Simulation summary

Task: estimate the LAK on r2SCAN geometries result for an O atom (bonded to 1 In, 2 Ga and 1 Zn at 1.91 to 2.14 Å) in amorphous In-Ga-Zn-O (In:Ga:Zn = 4:1:1) (pristine structure from quench run 4) (remark: such values missed their lab check; a learned potential made the glass).
Answer: quadrupole coupling C_Q of ¹⁷O 1.77 MHz

Task: estimate the LAK on r2SCAN geometries result for a Ga atom (bonded to 4 O at 1.81 to 1.94 Å) (the lower in coupling of 2 such) in low-density a-InGaZnO4 (ρ = 4.75 g/cm³) (pristine structure from quench run 1) (remark: such values missed their lab check; a learned potential made the glass; the sign means little, as η is near 1).
Answer: quadrupole coupling C_Q of ⁷¹Ga -21.6 MHz

Task: estimate the RPBE result for a single Cu adatom on the Ru_0.75Ag_0.25 top layer of Ru(0001) (remark: the same calculation in r2SCAN+rVV10 missed its lab check on metal adatoms; the added element's arrangement is assumed).
Answer: adsorption energy from the free atom (negative if bound) -2.802 eV

Q: What does r2SCAN+rVV10//rev-vdW-DF2 give for MoO2(CH3)Br* → MoO2Br* + CH3* on Mo(111) (remark: the same calculation in rev-vdW-DF2 missed its lab check)?
A: The activation barrier from the adsorbed reactant is 0.04 eV.

Q: What does optB88-vdW//rev-vdW-DF2 give for the reaction Ta(NH2)F* → Ta(NH)F* + H* on N-terminated ε-TaN(10-11) (remark: the same calculation in rev-vdW-DF2 missed its lab check)?
A: The activation barrier from the adsorbed reactant is 0.88 eV.

Task: estimate the PBE0-D3(BJ)/SMD//B3LYP-D4 result for aqueous Si-F bond hydrolysis in the fluorinated SiO2 cluster model Si(OSiH3)3-F with NH3 assistance (explicit solvation by 3 further H2O, 1 mol dm⁻³ etchant, by an associative mechanism) (remark: this method missed its lab check; in ωB97M-V/SMD it lies below a neighboring minimum, so is no barrier from that side).
Answer: Gibbs energy of the second transition state relative to the separated reactants (H transfer, 25 °C) 27.3 kJ/mol

Q: What does HSE06-D3(BJ)//r2SCAN+rVV10 give for the reaction C2H3O2* + H2O → AcOH + OH* at a full inhibitor layer of acetic acid (bound by AcOH + OH* → C2H3O2* + H2O; 4.1 per nm²) on a-TiO2 with an OH site density of 4.1 sites/nm² (surface cell area 1.46 nm²) (remark: r2SCAN+rVV10 missed its lab check on layers' densities and losses; one patch of a glass that a learned potential made)?
A: The transition-state energy (relative to the separated reactants) is -0.64 eV, the reaction energy (from the separated reactants to the adsorbed products) is -0.70 eV, the reaction energy (from the separated reactants to the separated products) is 0.54 eV and the desorption energy of the gaseous product is 1.24 eV.

Q: What does r2SCAN+rVV10 give for RuCp2 adsorbed on Si(111), with one CH3 on each top Si atom (molecular adsorbate, areal density 0.87 nm⁻²)?
A: The deformation energy of the surface is 0.00 eV, the deformation energy of the adsorbate is 0.00 eV, the interaction energy of the deformed adsorbate and surface is -0.39 eV and the nonlocal dispersion term of the adsorption energy is -0.31 eV.

Task: estimate the r2SCAN+rVV10 result for nitrogen-doped polar orthorhombic Hf0.5Zr0.5O2 (space group Pca2_1), N on 3.12% of anion sites, compensating V_O on 1.56% of O sites (zero stress, single Hf16Zr16O61N2 SQS, homogeneous polarization switching via Pbcm, O ions crossing the cation planes).
Answer: mean travel of the anions relative to the cations 0.709 Å and effective charge of an anion over its travel -2.02 e

Task: estimate the ωB97M-V//ωB97X-D3(BJ) result for gaseous Ru(EtCp)(CO)2⁻ (anion of: dicarbonyl(ethylcyclopentadienyl)ruthenium).
Answer: ground-state spin multiplicity 1

Q: What does r2SCAN + T-matrix and Boltzmann transport give for a Ti(Si) center in 4H-silicon carbide (1×10²⁰ cm⁻³ neutral defects on silicon k sites in 4H) (remark: this method missed its lab check)?
A: The lattice thermal conductivity at 300 K (perpendicular to c) is 251 W/(m K) and the lattice thermal conductivity at 300 K (along c) is 213 W/(m K).

Q: What does r2SCAN ΔSCF on r2SCAN+rVV10 geometries give for a Hf atom (in Cl3Hf; bonded to 3 Cl, and to 3 N of the surface) of the adsorbed product of the step N-H* + HfCl4 → N-HfCl3* + HCl on TiN(111) with a full NH adlayer extending the nitrogen sublattice (1.08 nm⁻² coverage) (remark: not checked against measurements; an idealized termination; the product may have lower forms; less sure for a transition metal in a compound)?
A: The core-level Hf 4f7/2 binding-energy shift (relative to Hf bonded to 4 Cl in gaseous HfCl4, after adding the adsorbate-free surface's work function) is -5.62 eV, the initial-state part of the Hf 4f7/2 shift (relative to Hf bonded to 4 Cl in gaseous HfCl4, after adding the adsorbate-free surface's work function) is -3.22 eV and the final-state (screening) part of the Hf 4f7/2 shift (relative to Hf bonded to 4 Cl in gaseous HfCl4, after adding the adsorbate-free surface's work function) is -2.40 eV.

Task: estimate the PBEsol on HSE06 geometries result for a C(i) center in cubic diamond (carbon) (charge +1, spin 1/2, about D2 symmetry, nucleus: C with 3 C at 1.28 to 1.41 Å, part of the defect and with the most spin, mean of 2 alike).
Answer: isotropic ¹³C hyperfine coupling a 19.4 MHz, axial ¹³C hyperfine coupling b (A∥ = a + 2b) 39.2 MHz and net spin on the atom (in its Voronoi cell) 0.320 electrons

Experiment gives InN (P63mc) a = 3.545, c = 5.703 Å (wurtzite, 298 K).
Q: What does r2SCAN give for wurtzite InN in P63mc?
A: The lattice constant a is 3.552 Å and the lattice constant c is 5.729 Å.

Task: estimate the r2SCAN result for a nearest-neighbor v(Si)–Sn(Si) pair in α-quartz silicon dioxide (charge state 0) (remark: such values missed their lab check).
Answer: initial-state Si 2p binding-energy shift from the perfect crystal (one atom 3.6 Å from the defect's centre) 0.53 eV, initial-state Si 2p binding-energy shift from the perfect crystal (one atom 3.9 Å from the defect's centre) -0.39 eV, initial-state O 1s binding-energy shift from the perfect crystal (one atom 3.9 Å from the defect's centre) 0.33 eV, initial-state Si 2p binding-energy shift from the perfect crystal (one atom 4.5 Å from the defect's centre) -0.45 eV and initial-state O 1s binding-energy shift from the perfect crystal (one atom 4.5 Å from the defect's centre) 0.39 eV

Task: estimate the r2SCAN + a Boltzmann size-effect model result for tetragonal WSi2 in I4/mmm ((110) top surface, current in that plane and perpendicular to [1-11], single crystal with fully diffuse surfaces) (remark: not checked against measurements; its bulk resistivity comes from a calculation that missed its lab check).
Answer: square-wire resistivity at 295 K (5 nm wide) 142 μΩ cm, square-wire resistivity at 295 K (10 nm wide) 76.1 μΩ cm and square-wire resistivity at 295 K (20 nm wide) 43.0 μΩ cm

Task: estimate the one-shot HSE06 on r2SCAN+rVV10 orbitals and geometries result for a freestanding (001)-oriented ZrO2 thin film 6 cation layers thick, cut from the ferroelectric orthorhombic Pca2_1 phase (polar axis c, 1×2 cell, with 2 × (OH⁻ added on the positive face and H⁺ added on the negative face), doped with 1 Al for Zr and 1 interstitial H per 53 Å² cell, dopants in the middle layers) (remark: not checked against measurements; sensitive to the arrangement of H; the k-mesh can miss a band edge).
Answer: ionisation energy (polarization's positive face) 7.69 eV, ionisation energy (polarization's negative face) 6.63 eV, electron affinity (polarization's positive face) 2.36 eV, electron affinity (polarization's negative face) 1.30 eV and computed band gap (counting any surface states) 5.3 eV

Task: estimate the r2SCAN result for a Zn atom (bonded to 4 O; 3.69 Å from the defect) at an O vacancy holding two H (charge +2; as one H on metal and a hydroxyl; the missing O was bonded to 1 In, 1 Ga and 2 Zn; nearest metals Ga at 1.9 Å, Zn at 2.0 Å, Zn at 2.2 Å, In at 3.1 Å and Ga at 3.5 Å) in amorphous In-Ga-Zn-O (In:Ga:Zn = 1:3:6) (remark: such values missed their lab check; a learned potential made the glass).
Answer: quadrupole coupling C_Q of ⁶⁷Zn 18.2 MHz and field-gradient asymmetry η 0.39

Task: estimate the r2SCAN+rVV10 result for the short-circuited Pt/PbTiO3/Pt heterostructure (tetragonal P4mm film, all layers (001)-oriented) (17 cation planes thick, ending in PbO, fcc Pt strained to fit the film, abrupt single-domain model, with La in place of all the outermost cations at its top interface) (remark: not checked against measurements).
Answer: energy difference between the polarities (polarized up minus down) 0.79 J/m²

Task: estimate the r2SCAN on r2SCAN+rVV10 geometries result for clean Pt(111).
Answer: work function 5.8 eV

Q: What does ωB97X-D3(BJ) give for gaseous ReO2Cl⁻ (doublet, anion of: chlorodioxorhenium)?
A: The Re-O distance (center to ligand) is 1.712 Å, the Re-Cl distance is 2.308 Å, the Cl-Re-O angle is 118 degrees and the O-Re-O angle is 124 degrees.

Q: What does r2SCAN-D4//ωB97X-D3(BJ) give for the gas-phase dissociative ionization e⁻ + Co(tmeda) → Co + tmeda⁺ + 2 e⁻ (tmeda: tetramethylethylenediamine) (remark: not checked against measurements; a ground state's spin is unsure)?
A: The thermochemical threshold energy at 0 K is 7.78 eV.

Q: What does r2SCAN-D4//ωB97X-D3(BJ) give for the gas-phase dissociation Ir(MeCp)(CO) → Ir(MeCp) + CO (remark: not checked against measurements; a ground state's spin is unsure)?
A: The bond dissociation energy at 0 K is 3.35 eV.

Task: estimate the transition-state theory on optB88-vdW//r2SCAN+rVV10 result for the reaction MoCl5 → MoCl4* + Cl* at a full inhibitor layer of aniline (bound by aniline → C6H6N* + H*; 4.5 per nm²), less one molecule per cell, on clean (001) surface of C54-type TiSi2 (surface cell area 1.57 nm², p = 10 Pa) (remark: not checked against measurements; from a constrained structure, not a true saddle; the inhibitors move aside, over an unknown barrier; the slab has a lower form; with estimated vibrations).
Answer: log10 of the rate constant of the reaction from the adsorbed state in s⁻¹ (400 °C) 12.4 and log10 of the forward rate per site in s⁻¹, ignoring the reverse reaction (400 °C) 4.1

Task: estimate the PBEsol result for anatase-phase TiO2 with 1 Ba substituted for Ti and 1 O atom removed in a cell of 12 formula units (stress-free P1 cell, most stable atomic arrangement found, axes from the ideal anatase lattice (a ≤ b), evaluated for a single domain at 0 K with strain clamped) (remark: the same calculation in r2SCAN+rVV10 missed its lab check; the anatase cell is partly reconstructed).
Answer: permittivity between fields of ±1 MV/cm (along b) 45.9, polarization induced by 1 MV/cm (along b, in the stiffer sense) 3.82 μC/cm², energy density stored at 1 MV/cm (along b, in the stiffer sense) 1.88 J/cm³, polarization induced by 1 MV/cm (along b, in the softer sense) 4.13 μC/cm² and energy density stored at 1 MV/cm (along b, in the softer sense) 2.09 J/cm³

Q: What does DD-RSH-CAM give for an Y(Si) center in zircon (ZrSiO4) (remark: the carriers may be the host's own; a charge may not be stable; this method missed its lab check)?
A: The transition level above valence band (+3/+2) is 1.09 eV and the transition level below conduction band (+3/+2) is 6.89 eV.

Q: What does RPBE//r2SCAN+rVV10 give for the reaction Zr(hfac)3* + F* + Hhfac(g) → Zr(hfac)4* + HF(g) at the added Zr atom (originally bonded to 6 F) on β-ZrF4(100) with one ZrF4 adunit (1.54 nm² supercell) (remark: not checked against measurements; a state may be metastable; crowded by its periodic images)?
A: The reaction energy of the ligand's uptake is 1.89 eV.

Task: estimate the r2SCAN+rVV10 result for an unsupported 8-cation-layer HfO2 (010) slab cleaved from the monoclinic P21/c phase (nothing adsorbed on either face) (remark: this method missed its lab check).
Answer: change from the bulk in the spacing between cation layers 1 and 2 (counted from the surface, mean of both faces) -8.1 %, change from the bulk in the spacing between cation layers 2 and 3 (counted from the surface, mean of both faces) 1.6 %, change from the bulk in the spacing between cation layers 3 and 4 (counted from the surface, mean of both faces) -0.5 % and change from the bulk in the spacing between cation layers 4 and 5 (counted from the surface, mean of both faces) 0.4 %

Q: What does r2SCAN-D4//ωB97X-D3(BJ) give for the gas-phase dissociative electron attachment e⁻ + 1-C6H12 → nPr + allyl⁻ (parent molecule: 1-hexene, allyl: allyl radical) (remark: not checked against measurements)?
A: The thermochemical threshold energy at 0 K is 2.33 eV.

Q: What does ωB97M(2)//PBE0-D3(BJ) give for the gas-phase reaction Pt(CH3)2(CO)2 → Pt(CH3)2(CO) + CO (remark: not checked against measurements)?
A: The reaction enthalpy at 298 K is 145.2 kJ/mol.

Task: estimate the r2SCAN result for Ni vacancy in NiSi in Pnma (remark: not checked against measurements; a lower path may exist).
Answer: migration volume (along b) 2.3 Å³, Vineyard attempt frequency (along b) 81 THz and magnitude of the saddle's imaginary frequency (along b) 3.6 THz

Task: estimate the r2SCAN result for an In atom (bonded to 5 O; to 6 O without the defect; 2.55 Å from the defect) at an O vacancy holding two H (charge +2; as one H on metal and a hydroxyl; the missing O was bonded to 1 In and 3 Ga; nearest metals Ga at 1.9 Å, Ga at 2.2 Å, Ga at 2.3 Å, In at 2.5 Å and Ga at 3.6 Å) in amorphous In-Ga oxide (In:Ga = 1:5) (remark: not checked against measurements; a learned potential made the glass; without the cell's charged background, about 0.2 eV higher per unit of positive charge; with the core hole its sign may differ).
Answer: initial-state In 1s binding-energy shift (relative to its element's mean in the defect-free film) 0.40 eV and initial-state In 1s binding-energy shift (relative to the same atom without the defect) 0.19 eV